We ran GFN1-xTB (tight binding) on a neutral As-site vacancy in trigonal As1 B6 N3 P2 (P3m1, trigonal) (supercell size: 48 atoms) and found that its electronic density of states near the Fermi level (within about 0.4 eV) is 0.071 states/eV per atom.
We ran GGA-PBEsol on orthorhombic Co2 Ga8 Mn1 (Cmmm, orthorhombic) and found that its electronic density of states near the Fermi level (within about 0.4 eV) is 0.580 states/eV per atom, its electron spin polarization in an energy window around E_F is -15.98 %, its Voigt–Reuss–Hill shear modulus is 55.09 GPa, its polycrystalline Young's modulus (Hill) is 141.3 GPa, its largest on-site spin moment is 0.932 μ_B and its Poisson's ratio (Voigt–Reuss–Hill average) is 0.283.
We ran vdW-DF2 on cubic Ag5 Ca1 (F-43m, cubic) and found that its electronic density of states near the Fermi level (within about 0.4 eV) is 0.389 states/eV per atom.
When substitutional Be on the Al site in C11b Cr2Al (I4/mmm, tetragonal) (1/9 substitution) is calculated with r²SCAN, the electronic density of states near the Fermi level (within about 0.4 eV) is 0.720 states/eV per atom.
We ran r²SCAN on substitutional Mo on the Ti site in monoclinic Ta5 Ti1 (P2_1/m, monoclinic) (1/4 substitution) and found that its electronic density of states near the Fermi level (within about 0.4 eV) is 1.292 states/eV per atom.
When tetragonal Au1 Ir3 Y4 (P4/mmm, tetragonal) is calculated with r²SCAN, the electronic density of states near the Fermi level (within about 0.4 eV) is 0.472 states/eV per atom.
When a neutral La-on-Sc antisite (next to 12 Al and 4 Sc) in monoclinic Al8 La1 Sc3 (Cm, monoclinic) (supercell size: 36 atoms) is calculated with HSE, the electronic density of states near the Fermi level (within about 0.4 eV) is 0.453 states/eV per atom.
When substitutional La on the Ti site (14-fold site) in cubic Ni1 Ti2 (Fd-3m, cubic) (1/16 substitution) is calculated with GGA-PBEsol, the electronic density of states near the Fermi level (within about 0.4 eV) is 1.486 states/eV per atom.
When substitutional Bi on the Ni site in tetragonal Al2 Ni1 O4 (I4_1/amd, tetragonal) (1/4 substitution) is calculated with GGA-PBEsol, the electronic density of states near the Fermi level (within about 0.4 eV) is 0.296 states/eV per atom, the electron spin polarization in an energy window around E_F is -99.67 %, the total spin magnetic moment of the cell is 5 μ_B and the largest on-site spin moment is 1.432 μ_B.
We ran HSE on a neutral Si-site vacancy (5-fold site) in tetragonal Ca1 Ni1 Si3 (I4mm, tetragonal) (supercell size: 25 atoms) and found that its electronic density of states near the Fermi level (within about 0.4 eV) is 0.219 states/eV per atom.
When Ge substituting for Nb in cubic perovskite BaNbO3 (Pm-3m) (7.14% Ge) is calculated with OFR2, the electronic density of states near the Fermi level (within about 0.4 eV) is 0.247 states/eV per atom.
When tetragonal Ga1 Mn1 Pd2 (P4/mmm, tetragonal) is calculated with HSEsol, the electronic density of states near the Fermi level (within about 0.4 eV) is 0.344 states/eV per atom, the electron spin polarization in an energy window around E_F is -15.42 % and the largest on-site spin moment is 4.424 μ_B.
We ran r²SCAN on a neutral Al vacancy (14-fold site) in Pd2CuAl3 (P-3m1) (36-atom cell) and found that its electronic density of states near the Fermi level (within about 0.4 eV) is 0.240 states/eV per atom.
We ran r2SCAN-L on Bi substituting for Sb in YGa2Sb (P4/mmm) (1 in 8) and found that its electronic density of states near the Fermi level (within about 0.4 eV) is 0.371 states/eV per atom.
When a neutral Y vacancy (site 2 of 3) in Mg4Y5Ag (P4/mmm) (40-atom cell) is calculated with DFT-LDA, the electronic density of states near the Fermi level (within about 0.4 eV) is 1.063 states/eV per atom.
We ran HSE on substitutional C on the N site (next to 1 Hf, 4 Ti and 1 Zr) in tetragonal Hf1 N5 Ti3 Zr1 (I4mm, tetragonal) (4% C-doped) (remark: doubtful: the cells may differ in a second way, such as a distortion that only some of them made, so their differences needn't come from the stated change) and found that its electronic density of states near the Fermi level (within about 0.4 eV) is 0.257 states/eV per atom.
When substitutional Sb on the Ru site in Ruddlesden–Popper Sr3Ru2O7 (Ccce, orthorhombic) (1/8 substitution) is calculated with r²SCAN, the electronic density of states near the Fermi level (within about 0.4 eV) is 0.207 states/eV per atom, the electron spin polarization in an energy window around E_F is -91.59 %, the total spin magnetic moment of the cell is 13 μ_B and the largest on-site spin moment is 1.281 μ_B.
When a neutral Se vacancy in BaAg2InSe4 (I-42m) (32-atom cell) is calculated with GGA-PBEsol, the electronic density of states near the Fermi level (within about 0.4 eV) is 0.200 states/eV per atom.
When tetragonal Pt1 S4 Ti1 (I4_1md, tetragonal) is calculated with GGA-PBEsol, the electronic density of states near the Fermi level (within about 0.4 eV) is 0.515 states/eV per atom.
We ran r2SCAN+SOC on Hf3Ta3NbC7 (P1) and found that its electronic density of states near the Fermi level (within about 0.4 eV) is 0.261 states/eV per atom.
We ran vdW-DF2 on hexagonal Ag1 Zn2 (P6_3/mmc, hexagonal) (remark: doubtful) and found that its electronic density of states near the Fermi level (within about 0.4 eV) is 0.256 states/eV per atom.
When substitutional Bi on the Ir site in honeycomb Li2IrO3 (1/6 substitution) is calculated with GGA-PBEsol, the electronic density of states near the Fermi level (within about 0.4 eV) is 0.280 states/eV per atom.
We ran DFT-LDA on tetragonal Mg14 Sc1 Y1 (P4/mmm, tetragonal) and found that its electronic density of states near the Fermi level (within about 0.4 eV) is 0.465 states/eV per atom.
We ran r²SCAN on a neutral O-site vacancy (site 1 of 2) in hexagonal Ba1 Mo1 O3 (P6_3/mmc, hexagonal) (supercell size: 40 atoms) and found that its electronic density of states near the Fermi level (within about 0.4 eV) is 0.439 states/eV per atom.